According to DFT (PBEsol), Ni substituting for Zn (8-fold site) in Ca5Zn3 (Fmmm) (1 in 12) (remark: doubtful) has a substitution energy of 0.6 eV.

According to PET-OMat-S (machine-learned potential), Zr on the La site in SrLaRh5As2 (No. 123) (1 in 4) has a substitution energy of -0.8 eV.

According to r2SCAN meta-GGA, Au substituting for Al in Ti3AlC2 (P63/mmc) (1 in 8) has a substitution energy of 0.2 eV.

According to r2SCAN meta-GGA, Zr on the Lu site (site 2 of 3) in YLuO3 (No. 8) (1 in 6) has a substitution energy of 2.1 eV.

At the DFT (PBEsol) level, Sn on the Pt site in Pt3Bi2Se2 (No. 199) (1 in 12) shows a substitution energy of 1.1 eV.

According to r2SCAN+SOC, Zr on the Cu site in Cu3Au-type PtCu3 (1 in 24) (remark: doubtful: it includes the strain energy of another functional's geometry) has a substitution energy of -1.6 eV.

At the r2SCAN meta-GGA level, Ge on the Al site in Y4RhAl (No. 216) (1 in 4) shows a substitution energy of -0.4 eV.

According to r2SCAN-L, Cu substituting for Pt in A15 V3Pt (Pm-3n) (1 in 8) (remark: doubtful: it includes the strain energy of another functional's geometry) has a substitution energy of 1.8 eV.

According to DFT-LDA, Ag substituting for Mg in MgTa2O6 (P42/mnm) (1 in 4) (remark: doubtful: it includes the strain energy of another functional's geometry) has a substitution energy of 6.8 eV.

According to r2SCAN+SOC, In on the Ge site in Sc4Ge2O (No. 139) (1 in 10) (remark: doubtful: it includes the strain energy of another functional's geometry) has a substitution energy of 1.1 eV.

At the WC level, As substituting for Se (site 2 of 4) in CdZn5S2Se4 (P1) (1 in 8) (remark: doubtful: it includes the strain energy of another functional's geometry) shows a substitution energy of 1.9 eV.

At the r2SCAN meta-GGA level, Zn on the In site (site 2 of 2) in Ti4AuIn3 (No. 123) (1 in 12) shows a substitution energy of 0.2 eV.

According to MS1, Se on the O site (next to 2 Ca and 2 Sn) in orthorhombic CaSnO3 (1 in 24) (remark: doubtful: it includes the strain energy of another functional's geometry) has a substitution energy of 4.9 eV.

At the r2SCAN meta-GGA level, As on the Sb site in ordered Ga0.5Al0.5Sb (No. 21) (1 in 16) (remark: doubtful: the cells may differ in a second way, such as a distortion that only some of them made, so their differences needn't come from the stated change) shows a substitution energy of -0.2 eV.

According to vdW-DF3-opt1, Te on the S site (site 2 of 2) in ordered Hf0.5Zr1.5S3 (No. 12) (1 in 18) (remark: doubtful: it includes the strain energy of another functional's geometry) has a substitution energy of 1.9 eV.

According to HSE06 hybrid DFT, As substituting for Sn in AuAgSn4 (C2/m) (1 in 16) has a substitution energy of 0.3 eV.

According to r2SCAN meta-GGA, Ru on the Cd site in chalcopyrite CdSnAs2 (1 in 8) (remark: doubtful) has a substitution energy of 1.2 eV.

According to DFT (PBEsol), Li substituting for Ti (15-fold site) in Ti5Si3 (P63/mcm) (1 in 20) has a substitution energy of 1.7 eV.

At the DFT (PBEsol) level, Ge substituting for Sn in Ca6Sn2NF (I4/mmm) (1 in 6) shows a substitution energy of 0.5 eV.

According to HSE06 hybrid DFT, Cu substituting for Pd in Mg2PdO4 (Cmmm) (1 in 4) has a substitution energy of 1.4 eV.

According to MACE-MPA-0 (machine-learned potential), Pd substituting for Pt in PtAg3 (Pm-3m) (1 in 8) has a substitution energy of -0.2 eV.

According to r2SCAN meta-GGA, Nb on the Ti site in BaTiS4 (No. 15) (1 in 8) has a substitution energy of 1.4 eV.

At the r2SCAN+rVV10 level, Cr on the Co site in CoOsF6 (No. 148) (1 in 4) (remark: doubtful: the run may have ended in a false, metastable or unconverged electronic or spin state) shows a substitution energy of -2.5 eV.

At the PET-OMAD-S+D3(BJ) (machine-learned potential) level, Se substituting for Te (site 1 of 5) in Cd4Zn2STe5 (Cm) (1 in 15) shows a substitution energy of -0.5 eV.

According to DFT (PBEsol), C on the B site in Ba3Pt7B2 (No. 12) (1 in 6) has a substitution energy of 2.2 eV.

At the HSE06 hybrid DFT level, Nb on the vanadium site in VMo7 (No. 166) (1 in 4) (remark: doubtful: it includes the strain energy of another functional's geometry) shows a substitution energy of 0.1 eV.

At the optB88-vdW level, Zn substituting for In (site 1 of 4) in In4Al3As6Sb (Cm) (1 in 12) (remark: doubtful: it includes the strain energy of another functional's geometry) shows a substitution energy of 0.4 eV.

According to DFT (PBEsol), Hg on the Cd site in ordered Mg0.25Cd0.5Zn0.25O (No. 12) (1 in 8) has a substitution energy of 1.8 eV.

According to HSE06 hybrid DFT, As on the Se site (next to 3 Cd and 1 Mg) in MgCd5S2Se4 (No. 146) (1 in 8) has a substitution energy of 2.5 eV.

According to PET-MAD-S 1.6 (machine-learned potential), Zr substituting for Ca in BaCaAu2 (P4/mmm) (1 in 8) has a substitution energy of 0.8 eV.

At the r2SCAN+SOC level, B on the N site in Ti3InN (No. 65) (1 in 6) (remark: doubtful: it includes the strain energy of another functional's geometry) shows a substitution energy of 3.0 eV.

According to SevenNet-0 (machine-learned potential), Si on the Ga site (5-fold site) in KGa3 (No. 22) (1 in 18) has a substitution energy of 0.3 eV.